IrB in I41md by LDA => density of electronic states g(E) within roughly 0.2 eV on either side of the Fermi level 0.389 states/eV per atom, mean carrier speed at the Fermi energy 3.423 10⁵ m/s
ordered In₁.₅Al₀.₅Te₃ in No. 146 by HSE => density of electronic states g(E) within roughly 0.2 eV on either side of the Fermi level 0.087 states/eV per atom
Lu₄Au₃Li intermetallic in No. 123 by GGA-PBEsol => density of electronic states g(E) within roughly 0.2 eV on either side of the Fermi level 0.525 states/eV per atom, Hill-averaged shear modulus G_H 39.09 GPa, Hill Young's modulus E_H 99.57 GPa, C11 131.7 GPa, C12 55.69 GPa, C13 47.32 GPa
TiNi₂Al₃ intermetallic in No. 123 by vdW-DF => density of electronic states g(E) within roughly 0.2 eV on either side of the Fermi level 0.588 states/eV per atom